DFT results

Calculations on a vacuum-separated HfO$_{2}$ (001) slab containing 6 cation planes and constructed from the non-centrosymmetric orthorhombic structure (space group Pca2_1) (pristine surfaces, polar along [001], lateral lattice parameters relaxed, initial cell areas, faces identified by the initial polarization) with r2SCAN+rVV10 (remark: not checked against measurements; the film left that phase as it relaxed, and what it became depends on the search) yield a surface excess energy per unit area relative to the parent crystal, averaged over both sides of 1.666 J/m², a ΔE vs. bulk monoclinic (P21/c) of 498.9 meV per cation and a vacuum level step across the film (positive-polarization side minus negative-polarization side) of 0.00 eV. With LDA on r2SCAN+rVV10 geometries, we obtain for a free-standing ZrO$_{2}$ slab (parent phase: cubic Fm-3m, orientation: (110), cation layers: 8) (with 2 adsorbed H$_{2}$O per face in a 36 Å² surface unit cell) (remark: not checked against measurements; the film left that phase as it relaxed, and what it became depends on the search) a surface excess energy per unit area relative to the parent crystal and gaseous H$_{2}$O at 0 K, averaged over both sides of -0.253 J/m² and an E$_{rel}$ w.r.t. monoclinic P21/c bulk and H$_{2}$O(g) at 0 K of 22.9 meV per cation. Calculations on a vacuum-separated Hf$_{0.5}$Zr$_{0.5}$O$_{2}$ (011) slab containing 8 cation planes and constructed from the non-centrosymmetric orthorhombic structure (space group Pca2_1) (polar axis [001], Hf planes alternating with Zr planes, O → 2 F substitution at a coverage of 3 per 37 Å² on each surface) with r2SCAN+rVV10 (remark: not checked against measurements; includes the effect of the field from its faces' net charge) yield a slab excess energy over the bulk crystal and isolated HF and H$_{2}$O at 0 K, divided by the combined area of both faces of -0.689 J/m² and an energy above the monoclinic bulk (space group P21/c), with HF and H$_{2}$O referenced to the free molecules at 0 K of -162.7 meV per cation.